Simulation summary

| compound | space group | theory | lowest optical phonon at the zone centre (negative if imaginary) [cm⁻¹] |
|---|---|---|---|
| AuCuGa2O4 | P-6m2 | DFT-PBEsol | 50.13 |
| AgW7 | Cmmm | PET-MAD-S 1.6 (machine-learned potential) | 20.90 |
| TaCrAlC | P-6m2 | PET-OMat-S (machine-learned potential) | 68.45 |
| BaGa3Al | I4mm | DFT-PBEsol | 62.41 |
| Ir4Ru5 | I4/mmm | DFT-PBEsol | 132.2 |
| CuMnSe3Sr | Cmcm | MACE-MPA-0 (machine-learned potential) | 35.64 |
| CaINSr | R-3m | PET-OMat-S+D3(BJ) (machine-learned potential) | 48.50 |
| IrCo7Ni2 | C2/m | MACE-MPA-0 (machine-learned potential) | 88.87 |
| Hf2Co3Al | P63/mmc | DFT (r2SCAN) | 55.44 |
| Al4CoIr5 | P4/mmm | DFT (r2SCAN) | 66.20 |
| HfN5Ti4 | I4/mmm | MACE-MPA-0 (machine-learned potential) | 99.39 |
| C3Cr2Hf2 | C2/m | PET-OMat-S (machine-learned potential) | 127.8 |
| MgPt2Sc2 | P4/mbm | PET-OMAD-S (machine-learned potential) | 53.61 |
| CuMgRhSn | F-43m | DFT-PBEsol | 104.4 |
| AlAsIn4Sb4 | Imm2 | SevenNet-0+D3(BJ) (machine-learned potential) | 29.82 |
| AuMgZn2 | I-4m2 | DFT-PBEsol | 100.1 |
| BaInSnZn2 | P4/nmm | PET-OMAD-S (machine-learned potential) | 18.62 |
| LaAlWO6 | P312 | DFT-PBEsol | 101.7 |
| Ba2PtSi | R3m | DFT-PBEsol | 60.38 |
| AlPd2SbZr2 | I-42d | SevenNet-l3i5 (machine-learned potential) | 79.86 |
| Ge6Nb2Ta | C222 | DFT-PBEsol | 90.86 |
| Mo3Ta5 | C2/m | DFT-PBEsol | 84.57 |
| Br6MgRbSb | P312 | PET-OMat-S (machine-learned potential) | 28.67 |
| HfMgZn | P4/nmm | DFT-PBEsol | 88.22 |